Computed values

compound	space group	system	functional	result
GaNiPdTi	F-43m, no. 216	-	DFT-HSE06	calculated band gap 0.00 eV
C5CrMo2W2	Amm2, no. 38	-1.5% (001) biaxial strain	DFT-r2SCAN	longest distance from C to its first shell of neighbours 2.195 Å; strain normal to the (001) plane 0.963 %
AsHgSb	R3m, no. 160	-	HSE12s	density of states within about 0.2 eV of the Fermi level 0.188 states/eV per atom; mean Fermi velocity 7.016 10⁵ m/s
Co4FePd4	C2/m, no. 12	-	DFT-r2SCAN	density of states within about 0.2 eV of the Fermi level 0.534 states/eV per atom; spin polarisation near the Fermi level -59.42 %; largest spin moment on one atom 3.395 μB
IrPTe	P2_1/c, no. 14	-	revTPSS	hole mass (harmonic mean over directions) 0.349 m_e
Ni3W4	P6/mmm, no. 191	-	MACE-MPA-0 (machine-learned potential)	formation energy 0.01 eV/atom
La4Ag3Au	P4/mmm	at 2 GPa	DFT-r2SCAN	density of states within about 0.2 eV of the Fermi level 0.893 states/eV per atom
Sr2Cu2SnSe5	C2/m	-	DFT-r2SCAN	density 5.681 g/cm³; mean distance to the nearest neighbour 2.644 Å; lattice constant a 13.11 Å; lattice constant b 4.083 Å; lattice constant c 10.06 Å; β of the conventional cell 117.7 °